| Compound | Space group | Case | Functional | Remark | Electron band mass [m₀] | lab value |
|---|---|---|---|---|---|---|
| Zr2GeSiO8 | Cmm2 | on the lattice of Zr2TiSiO8 | mBJ | doubtful | 2.21 | - |
| trigonal copper indium gallium oxide (Cu2InGaO4) | P-3m1 | - | DFT (PBE) | - | 0.45 | - |
| rhombohedral LiBiTiSnO6 | R3 | +1.5% uniaxial deformation along [11-20] | DFT (PBEsol) | - | 2.48 | - |
| rhombohedral CaB2PtO6 | R-3 | +0.5% (10-10) biaxial strain | PW91 | doubtful | 2.81 | - |
| W2Se3Te | - | sheet | DFT (PBE) | doubtful: the k-points may have missed a band edge, or a crossing of bands | 0.40 | - |
| trigonal MgZnPI | P3m1 | - | DFT (PBE) | - | 0.20 | - |
| rutile-type calcium bromide | - | under 1 GPa | DFT (PBE) | - | 0.80 | - |
| Zn2GaAl3O8 | Cm | +0.8% biaxial strain in the (100) plane | DFT (PBEsol) | - | 0.29 | - |
| monoclinic HfO2 | P21/c | -1.5% biaxial strain in the (100) plane | LDA (VWN) | - | 1.51 | - |
| monoclinic Al4Te2SeS | Pm | +1% (100) biaxial strain | DFT-LDA | - | 0.57 | - |
| monoclinic Be3Zn3S4Se2 | Cm | -0.5% uniaxial deformation along [001] | GLLB-SC | - | 0.24 | - |
| Ga2H3P3O9 | P63/m | - | DFT (PBE) | - | 0.78 | - |
| BaCaTi2O6 | P4/mmm | +1.8% shear strain between [110] and [001] | r2SCAN+D3(BJ)-ATM | - | 0.62 | - |
| Cd2TeSe | Cm | +3% uniaxial strain along [010] | DFT (PBE) | - | 0.05 | - |
| M'-type yttrium tantalate | - | +3% (100) biaxial strain | DFT (PBEsol) | - | 1.85 | - |
| monoclinic scandium aluminum oxide (Sc3AlO6) | Cm | - | DFT (PBE) | - | 1.63 | - |
| orthorhombic barium lead titanium oxide (BaPbTi2O6) | Pmm2 | -2% uniaxial deformation along [001] | DFT (PBEsol) | doubtful | 0.67 | - |
| K2ZrO3 | Pnma | +4.5% shear strain between [001] and [010] | DFT-LDA | - | 0.52 | - |
| WMoS4 | P-6m2 | -1% uniaxial strain along [11-20] | GFN1-xTB (tight binding) | doubtful: it relaxed to a cell whose proportions differ from the given one's by over 8% | 0.87 | - |
| monoclinic copper indium aluminum oxide (Cu4In3AlO8) | P2/m | - | WC | - | 0.47 | - |
| trigonal MoWSSe3 | P3m1 | -1.5% uniaxial deformation along [0001] | rev-vdW-DF2 | doubtful | 0.56 | - |
| ramsdellite manganese dioxide | Pnma | +1.5% (001) biaxial strain | DFT (PBE) | doubtful | 2.00 | - |
| tetragonal titanium orthosilicate | I41md | - | DFT (PBEsol) | - | 1.87 | - |
| monoclinic lead tin oxide (PbSn3O4) | Cm | under 2 GPa | r2SCAN+rVV10 | - | 0.29 | - |
| marcasite-type iron diselenide | - | - | r2SCAN meta-GGA | - | 1.48 | - |
| BaSrTi2O6 | Amm2 | at 8 GPa | DFT (PBEsol) | - | 0.53 | - |
| h-tungsten trioxide | P6/mmm | under 1.5 GPa | DFT-LDA | - | 0.24 | WO3 (P21/c) at ambient pressure: electron mass 0.9 m_e (298 K, approximate value) |
| orthorhombic Pb2STe | Pmm2 | - | GLLB-SC | - | 0.24 | - |
| orthorhombic AuAsF4 | Cmmm | - | r2SCAN+D3(BJ) | - | 0.67 | - |
| SbBN2 | P-3m1 | +1.5% uniaxial strain along [0001] | rev-vdW-DF2 | doubtful | 0.57 | - |
| monoclinic magnesium zinc oxide (Mg5Zn2O7) | C2/m | +1.5% uniaxial deformation along [010] | r2SCAN+D4 | - | 0.34 | - |
| K2NiF4-type dicalcium silicate | - | +1% (110) biaxial strain | DFT (PBEsol) | - | 0.61 | - |